DFT results

r2SCAN predicts that orthorhombic HfTiN (Cmmm, #65) has a dNN(Ti–N) of 2.10 angstrom and a dNN(Hf–N) of 2.19 angstrom.
r2SCAN+rVV10 predicts that CeHCl2 (P63/mmc) has a dNN(Ce–H) of 2.29 angstrom and a dNN(Ce–Cl) of 2.90 angstrom.
r2SCAN+U gives a random alloy of LaV0.5Fe0.5O3 (P21/c) an energy of mixing of 4.6 meV atom⁻¹, a regular solution parameter Ω of 0.092 eV per shared site, a spin magnetisation per atom of 0.00 μ_B/atom, a density ρ of 6.54 g cm⁻³ and an excess volume relative to Vegard's law of 0.1 %.
HSE06 predicts that the (001) surface of BaLa2S4 (Pnma) (ending in S over S and Ba, from the bulk band edges) has an E_vac − E_CBM of 3.7 eV.
r2SCAN predicts that a random alloy of CoNiB (I4/mcm) has an energy of mixing of 24.8 meV atom⁻¹, a regular solution parameter Ω of 0.149 eV per shared site, a spin magnetisation per atom of 0.50 μ_B/atom, a density ρ of 8.28 g cm⁻³ and an excess volume relative to Vegard's law of 0.3 %.
r2SCAN+U gives a (20-1)-oriented monoclinic Co3AsO8 surface (C2/m, #12) (outermost layer half a plane of Co, subsurface 4 O) an energy of the lowest unoccupied surface state below the CBM of 0.97 eV and a mean of the two principal surface stresses (tension positive) of 0.0 N/m.
r2SCAN predicts that a (112)-oriented tetragonal ordered Hf0.875Zr0.125O2 surface (I-4m2, #119) (outermost layer half a plane of O, subsurface half a plane of Hf, half a plane of O and 4 O) has a filled surface-state level above Ev of 0.42 eV and a mean of the two principal surface stresses (tension positive) of 1.7 N/m.
r2SCAN gives a (0001)-oriented rhombohedral boron carbide surface (outermost layer 3 B, subsurface C) a mean of the two principal surface stresses (tension positive) of -0.9 N/m.
HSE06 gives a (001)-oriented triclinic AgVP2Se6 surface (P1, #1) (outermost layer Se, subsurface 2 Se, from the bulk band edges) an E_vac − E_VBM of 6.0 eV.
r2SCAN predicts that a (010)-oriented orthorhombic La5Rh4 surface (Pnma, #62) (outermost layer Rh, subsurface La) has a workfunction of 3.3 eV.
HSE06 gives a Cd interstitial (Cd(i)) in monoclinic CdSO4·H2O (P21/c, #14) a trap level Et − Ev (2+/0) of 4.14 eV, a trap depth Ec − Et (2+/0) of 1.48 eV, an acceptor ionization energy (0/-) of 4.72 eV, a trap depth Ec − Et (0/-) of 0.91 eV, a trap level Et − Ev (-/2-) of 4.93 eV and a trap depth Ec − Et (-/2-) of 0.69 eV.
RPA+ on HSE06's orbitals gives interstitial Ta diffusion in zinc-blende ZnS (q = +4, unpaired electrons: 1) (remark: In r2SCAN a form with the displaced host atom further from the guest, or the host further rearranged, lies up to 0.2 eV below the lowest compact form; r2SCAN's value in the smaller cell, where this and the later corrections are taken, differs from the larger cell's by 0.21 eV; this method missed its lab check) a 3D migration barrier of 1.01 eV.
r2SCAN gives the (10-10) surface of MnFeSi (P-62m) (ending in Mn over Si) a magnetic moment within the atomic spheres of the uppermost Mn atoms of 3.58 μB and a magnetic moment within the atomic spheres of the uppermost Fe atoms of 2.45 μB.
r2SCAN+rVV10 gives a random alloy of Cd0.636Mg0.364Se (P63mc) a volume per atom of 28 Å^3/atom.
HSE06 predicts that an As-on-Te substitution (AsTe) in orthorhombic Cs2Te3 (Cmc21, #36) (Wyckoff position 4a (0, 0.28, 0.65)) has a trap level Et − Ev (+/0) of 0.08 eV and a donor ionization energy (+/0) of 1.09 eV.
r2SCAN predicts that the (010) surface of BaNiSi2 (Pmmn) (ending in Si over BaNi) has a workfunction of 3.6 eV.
r2SCAN gives the (111) surface of Au4Al (P213) (ending in 3 Au over 3 Au and 3 Au and, on the other side, ending in 3 Au over 3 Al) a mean surface energy γ of 0.98 J/m2 and a mean direction-averaged surface stress (tensile positive) of 1.9 N/m.
r2SCAN with HSE06 band edges gives a Ge interstitial (Ge(i)) in pseudowollastonite-type barium germanate (remark: further charges may be stable) a ZPL (h⁺ capture at q = +1) of 3.89 eV, an E_rel (h⁺ capture at q = +1) of 1.77 eV, a vertical emission energy for radiative hole capture by the +1 state of 2.12 eV and an emission bandwidth at room temperature for hole capture by a center of charge +1 of 0.77 eV.
HSE06 gives a complex of a S-on-O substitution and a Ge-on-Si substitution (SO–GeSi) in α-quartz silicon dioxide an Eb (Ge(Si)[0] + S(O)[+] ⇌ (Ge(Si)–S(O))[+], positive = bound) of 0.45 eV, an Eb (Ge(Si)[0] + S(O)[0] ⇌ (Ge(Si)–S(O))[0], positive = bound) of 0.66 eV and an Eb (Ge(Si)[-] + S(O)[0] ⇌ (Ge(Si)–S(O))[-], positive = bound) of 1.03 eV.
r2SCAN+rVV10 predicts that rhombohedral Ba2PdSi (R3m, #160) has a calculated band gap of the monolayer of 0.00 eV.
HSE06 gives O on N's site next to O on N's site in Si2N2O (Cmc21) a M_tot (q = +2) of 0 μB and a M_tot (q = -2) of 0 μB.
r2SCAN with HSE06 band edges gives antisite N on the Al sublattice (NAl) in chalcopyrite Ga0.5Al0.5N (under the most favorable growth conditions for the defect) a defect formation energy E^f for a mid-gap Fermi level of 9.01 eV.
r2SCAN predicts that the (11-20) surface of La3NiWO6S3 (P63/m) (ending in half a plane of La over S) has a surface energy γ of 0.9 J/m2.
r2SCAN with HSE06 band edges predicts that a Sr monovacancy (VSr) in perovskite SrBiO3 (in equilibrium with the host's decomposition products) (remark: further charges may be stable) has a formation energy in the 0 charge state with the Fermi level at the valence band maximum of 1.91 eV and a formation energy in the -2 charge state with the Fermi level at the valence band maximum of 3.02 eV.